Calculated properties

Compound & System & Functional & Remark & Result \\
\hline
amorphous InGaZnO4 of low density (4.75 g/cm³) & O atom (neighbours Ga at 1.79 Å (which has 3 O), Zn at 1.92 Å (4 O), In at 2.15 Å (5 O); 2.66 Å from the defect) at an O vacancy (charge +1; the missing O was bonded to 1 In and 2 Ga; nearest metals Ga at 1.9 Å, In at 2.2 Å, Ga at 2.6 Å, Zn at 3.2 Å and Zn at 3.3 Å) & HSE06 on r2SCAN geometries & a learned potential made the glass; this form is never the stable one in HSE06 & net s spin on the atom (in its PAW sphere) 0.006 electrons; net p spin on the atom (in its PAW sphere) 0.054 electrons \\
adsorbed atomic Pt on the Si-terminated surface of (110)-oriented I4/mmm Pt$_2$Si & non-reconstructed surface, lowest-γ termination & RPBE & the same calculation in r2SCAN missed its lab check on pure metals' adatoms & migration barrier (along [-110]) 0.02 eV; activation energy of diffusion, formation plus migration (along [-110], stoichiometric crystal at 300 °C) 0.60 eV; migration barrier (across [-110]) 0.30 eV; activation energy of diffusion, formation plus migration (across [-110], stoichiometric crystal at 300 °C) 0.88 eV; migration barrier counted from the lowest metastable state on its path (across [-110]) 0.15 eV \\
O$_3$ on amorphous SiO$_2$ with 4.1 Si-CH$_3$ groups/nm² & coverage 0.69 per nm², reacted: split into CH3O (with CH3 from the surface, unbound) and O2 (on C and Si), 1 O-O bond opened & rev-vdW-DF2//r2SCAN+rVV10 & not checked against measurements; one small patch, and a learned potential made the glass; other products may be lower & reactive adsorption energy from the gas (negative if exothermic) -4.86 eV \\
Zn(C$_2$H$_5$)$_2$F* dissociation into Zn(C$_2$H$_5$)F* and C$_2$H$_5$* on Ru(0001) & - & r2SCAN+rVV10//rev-vdW-DF2 & the same calculation in rev-vdW-DF2 missed its lab check & activation barrier from the adsorbed reactant 0.06 eV \\